Simulation summary

When ordered K3.5Li1.5Au (Amm2, orthorhombic) is calculated with r2SCAN, the net magnetization is 0.00 μB per atom. We ran HSE06 on NaIn(CO3)2 (Pbca) and found that its calculated Eg is 5.63 eV. We ran r²SCAN, of the electrons alone, at long wavelengths on ordered Hf0.5Ti0.5O2 (Cmm2, orthorhombic) and found that its optical refractive index is 2.278 and its optical birefringence is 0.099. Measurements on Hf0.5Ti0.5O2 (orthorhombic, Pbcn) find a refractive index of 2.08 (film, at 550 nm, as deposited, XPS Hf:Ti 0.48:0.52). When TlInBr2 (Pmma) is calculated with DD-RSH-CAM with spin-orbit coupling, the calculated Eg^dir − Eg (DD-RSH-CAM) is 0.19 eV. We ran HSE06 on delafossite AgAlO2 (R-3m, rhombohedral) and found that its calculated smallest valence-to-conduction band separation at the same k-point is 4.15 eV. We ran r²SCAN+rVV10 on Pb2CdO2I2 (C2/m, monoclinic) (remark: without LO-TO splitting) and found that its top zone-centre optical mode is 427 cm⁻¹. When ScTeCl (Cccm) is calculated with r²SCAN+rVV10, the lowest optical phonon frequency is 53 cm⁻¹ and the highest zone-centre phonon wavenumber with the longitudinal-optical (LO) correction is 316 cm⁻¹. We ran r2SCAN on Li3IBr2 (P-3m1, trigonal) and found that its mass per unit volume is 3.73 g/cm³, its E_compound − E_competing phases is 30 meV/atom and its atomisation energy per atom is 3.04 eV atom⁻¹.